Calculated properties

DFT-r2SCAN run on Zr3Ni2PdAl3 (P-62m) finished: magnetic moment = 0.00 μ_B/atom
DFT-r2SCAN run on Li5Ga4 (P-3m1) finished: V/N = 14.8 Å^3/atom
r²SCAN+U+rVV10 run on MoCl3 (Pm-3m) finished: density = 2.84 g/cm^3 [experimental value: MoCl3 (α, C2/m): density = 3.74 g/cm³]
DFT-PBE run on wolframite-type iron vanadate (P2/c) finished: density = 4.67 g/cm^3, cohesive energy of the solid = 5.61 eV/atom [experimental value: FeVO4 (P-1): density = 3.68 g/cm³]
DFT-r2SCAN run on ordered Cs0.5Na0.5F (P4/nmm) finished: r2SCAN electronic dielectric constant = 2.14
DFT-r2SCAN run on Ba2CrNbO6 (Fm-3m) finished: magnetic moment = 0.00 μ_B/atom
r²SCAN+D3 run on ZrNBr (Pmmn) finished: E_form = -1.89 eV/atom
r²SCAN+U run on Cs2VF6 (Cmcm) (remark: the magnetic order is undecided) finished: maximum on-site magnetic moment = 0.76 Bohr magnetons, μ_0M_s = 0.07 T, energy of the lowest non-ferromagnetic order relative to the ferromagnetic state = 0.0 meV per magnetic atom
G0W0 from HSE06 run on ReIrGa2Al2 (F222), start: HSE06 finished: lowest direct QP gap from one-shot GW starting from HSE06 = 1.96 eV, difference between the lowest direct and fundamental band gaps (E_dir − Eg) from G₀W₀ on top of HSE06 = 0.67 eV
DFT-PBEsol run on CuZnGa4S8 (P1) finished: V/N = 20.0 Å^3/atom
DFT-r2SCAN run on SrTiN2 (P4/nmm) finished: V/N = 14.5 Å^3/atom
PBEsol against the same mixture run on K3Sc3Zr2O10 (Cmcm), compare: mixture finished: ΔE vs. competing-phase mixture (PBEsol) = 3 meV/atom
DFT-r2SCAN run on BeB3O5F (P21) finished: density = 2.93 g/cm^3, cohesive energy of the solid = 6.47 eV/atom
DFT-r2SCAN run on CrRe3Co2B3 (Amm2), no spin finished: shear modulus G = 151 GPa, modulus of elasticity in tension = 399 GPa
DFT-r2SCAN run on G-phase Zr6Co16Ge7 finished: magnetic moment = 0.00 μ_B/atom
PBEsol, harmonic run on Ba2SrAg3Sb3 (P6322), element: Sr finished: softest optical mode frequency at q = 0 in GGA-PBEsol (negative if unstable) = 43 1/cm, PBEsol maximum zone-center phonon frequency without the nonanalytic term = 171 1/cm, min ωph(q) over cell-doubling q (PBEsol, < 0 if imaginary) = 35 1/cm, PBEsol frequency of the most unstable phonon mode (negative, or 0 if no mode is unstable) = 0 1/cm, highest phonon frequency calculated with PBEsol = 171 1/cm, mean vibrational frequency calculated with the PBEsol functional = 93 1/cm
r²SCAN+U run on Co2As2O5 (C2) finished: density = 4.05 g/cm^3
r²SCAN+U run on Cd2Mn3O8 (C2/m) finished: theoretical specific capacity for lithium insertion = 51 mAh/g, average voltage V_ave on Li uptake = 2.43 V
DFT-HSE06 run on Lu2Hf5O13 (P1) finished: calculated smallest direct gap = 6.24 eV, density = 10.27 g/cm^3, E_hull (compound itself excluded from the hull) = 23 meV/atom
a fit to the RPA's screening (on r²SCAN's bands) run on Ag3BiCl6 (R-3) finished: inverse screening length μ = 1.25 Å⁻¹
DFT-r2SCAN run on WMn3B4 (Pm) finished: calculated VBM–CBM gap = 0.00 eV
DFT-r2SCAN run on V2FeB2H (P4/mbm) finished: E_form = -0.53 eV/atom
DFT-r2SCAN run on Ca2NiSn2 (Pmmn) finished: density = 5.05 g/cm^3, E_hull (compound itself excluded from the hull) = 0 meV/atom, cohesive energy of the solid = 3.67 eV/atom, DOS at EF = 0.47 per eV per atom
HSEsol run on Rb2SiOS2 (C2/m) finished: calculated smallest direct gap = 4.50 eV, density = 2.88 g/cm^3, E_hull (compound itself excluded from the hull) = 44 meV/atom